| compound | space group | case | theory | result |
|---|---|---|---|---|
| SrMgIn4Pd2 | Immm | - | SevenNet-0 (machine-learned potential) | Hill-averaged shear modulus GH 12.90 GPa; polycrystalline Young's modulus (Hill) 35.90 GPa; Γ-point frequency of the computational cell's topmost phonon branch 277.4 cm⁻¹; mixing energy relative to SrMg5Pd2 and SrIn5Pd2 in the Immm structure -53.94 meV atom⁻¹; Poisson's ratio from the Hill-averaged bulk and shear moduli 0.392; polycrystalline longitudinal sound velocity 3.249 km/s |
| ordered Ga0.25Al0.75N | R-3m | -3% biaxial strain in the (0001) plane | TM | atomic volume 8.1 Å^3/atom |
| ZnPbP2 | P-4m2 | on the lattice of ZnSnP2 | HSE06 | computed direct band gap 0.538 eV |
| Al6P3AsSb2 | P3m1 | +1% uniaxial strain along [0001], other dimensions held | revTPSS | energy difference ΔE with respect to the unstrained lattice 1.055 meV atom⁻¹; uniaxial normal stress (compression negative) 1.452 GPa |